{"formula": "bare Ru(0001) slab", "case": "reaction Ru(EtCp)2 → C14H17Ru* + H* (by C-H scission; Ru(EtCp)2 = bis(ethylcyclopentadienyl)ruthenium) at a full inhibitor layer of butanal (bound by butanal → C4H7O* + ½ H2; 3.8 per nm²), 1.57 nm² periodic slab model", "xc": "r2SCAN+rVV10", "remark": "the inhibitors move aside, over an unknown barrier", "transition-state Bader charge of the reacting Ru atom [e]": 0.12, "transition-state Bader charge of the reacting C atom [e]": -0.17, "transition-state Bader charge of the reacting H atom [e]": -0.08}
{"formula": "gaseous Ru(C6H6)⁻", "case": "anion of: (benzene)ruthenium", "xc": "ωB97M-V//ωB97X-D3(BJ)", "ground state multiplicity M": 4}
{"formula": "gas-phase ion-pair formation e⁻ + GeMe2 → GeMe⁺ + CH3⁻ + e⁻", "xc": "ωB97M-V//ωB97X-D3(BJ)", "remark": "not checked against measurements; a structure keeps a stray imaginary mode", "0 K thermochemical limit for the reaction [eV]": 9.57}
{"formula": "gaseous Ga(O2CH)", "case": "name: (formato)gallium", "xc": "binary-encounter-Bethe (BEB) theory on Hartree-Fock orbitals with an ωB97M-V threshold", "remark": "not checked against measurements", "maximum of the total ionization cross section σ_ion(E) for electron collisions [Å²]": 7.36, "electron energy at the peak of the ionisation cross section [eV]": 90}
{"formula": "hexafluoroacetylacetone (enol) adsorbed on amorphous HfO2 with 6.7 OH per nm²", "case": "coverage 0.84 per nm², intact", "xc": "ωB97M-V//r2SCAN+rVV10", "remark": "not checked against measurements; one small patch, and a learned potential made the glass; at best metastable, as a reacted form is lower in r2SCAN+rVV10; a bond of the surface opens", "binding energy to the surface (negative if bound) [eV]": -1.63}
{"formula": "beta-Si3N4", "sg": "P63/m", "case": "C on Si's site next to O on N's site, charge +1, Cs symmetry, atom: the defect's C, with 3 N as neighbours", "xc": "r2SCAN", "on-site IFC along the stiffest principal axis (rest of the lattice fixed) [eV/Å²]": 53.1, "on-site force constant along the intermediate principal axis (all other atoms fixed) [eV/Å²]": 46.8, "lowest eigenvalue of the single-atom Hessian (all other atoms frozen) [eV/Å²]": 20.0}
{"formula": "amorphous MoO₃ with an OH density of 4.1 nm⁻², as a model of native Mo oxide", "case": "reaction O-H* + Ru(acac)3 → O-Ru(acac)2* + Hacac (Ru(acac)3 = tris(acetylacetonato)ruthenium), 1.46 nm² supercell, gas pressure 10 Pa", "xc": "transition-state theory on optB88-vdW//r2SCAN+rVV10", "remark": "r2SCAN+rVV10 missed its lab check on sticking probabilities; an electron probably moves on adsorption; an upper limit; from a constrained structure, not a true saddle; one patch of a glass that a learned potential made; the adsorbed molecule is an ion; with estimated vibrations", "lg(r_net / s⁻¹) per site, competing pathways excluded, T = 150 °C": -0.4, "lg(r_net / s⁻¹) per site, competing pathways excluded, T = 250 °C": 1.7, "lg(r_net / s⁻¹) per site, competing pathways excluded, T = 350 °C": 2.5, "lg(r_net / s⁻¹) per site, competing pathways excluded, T = 450 °C": 1.5}
{"formula": "commensurately strained Al₀.₂₅Ga₀.₇₅N on (0001) GaN", "case": "Ga atom (bonded to 4 N at 1.93 to 1.95 Å; 2.4 Å from the defect's centre; 6.1 Å into the GaN from the interface at the Ga face (0001) of GaN) at interstitial H (charge +1; 5.4 Å into the GaN from the interface at the N face (000-1) of GaN) in a stack", "xc": "PBEsol ΔSCF on HSE06 geometries", "remark": "atoms' shifts narrowly missed their lab check; one small model of the interface; the alloy is an ordered stand-in", "Ga 2p core-level shift relative to the same atom in the defect-free structure [eV]": 0.37, "initial-state contribution to the Ga 2p core-level shift relative to the same atom without the defect [eV]": 0.35, "contribution of final-state screening to the gallium 2p XPS shift compared with the same atom without the defect [eV]": 0.02}
{"formula": "diamond (carbon)", "case": "Al at an interstitial site, charge state +2, 1 unpaired electron, free-carrier scattering neglected", "xc": "PBEsol (partly with r2SCAN force constants) + T-matrix and Boltzmann transport", "remark": "the same calculation in r2SCAN missed its lab check on dopants that give free carriers; leaves out scattering by the defect's spin or reorientation; from a small supercell, whose images affect the defect strongly", "n_defect for a 10% reduction in κL at room temperature [cm^-3]": 1.3e+18, "n_defect for a 50% reduction in κL at room temperature [cm^-3]": 1.7e+19}
{"formula": "gas-phase dissociative electron attachment e⁻ + SiH3(SMe) → SiH2(SMe)⁻ + H", "xc": "r2SCAN-D4//ωB97X-D3(BJ)", "remark": "not checked against measurements", "0 K thermochemical limit for the reaction [eV]": 2.07}
{"formula": "NbAs (niobium arsenide)", "sg": "I4₁md", "case": "freestanding (001) thin film (t = 1.77 nm), 12 atomic planes, different top and bottom terminations (top: Nb), ordered array of 8.3 O adatoms per nm² on the upper surface, at 300 K, current flow in the better-conducting in-plane ⟨100⟩ direction", "xc": "PBEsol + non-self-consistent spin-orbit coupling on rescaled r2SCAN geometries", "remark": "not checked against measurements", "ballistic conductance normalised to width [G₀/nm]": 5.74, "ballistic conductance per unit area [×10¹⁵ S/m²]": 0.254, "per-area ballistic conductance ratio (G/A)/(G/A)_bulk": 5.47, "ratio of electrical conductivity to that of the bulk for a common constant relaxation time": 5.36}
{"formula": "gaseous TaO(OMe)", "case": "name: methoxooxotantalum", "xc": "PBE0-D3(BJ)//ωB97X-D3(BJ)", "remark": "not checked against measurements", "IP_vert [eV]": 7.31, "adiabatic ionization energy [eV]": 7.18, "electron affinity (vertical) [eV]": 0.84, "adiabatic electron affinity EA_ad [eV]": 1.03, "vertical detachment energy of the anion [eV]": 1.35}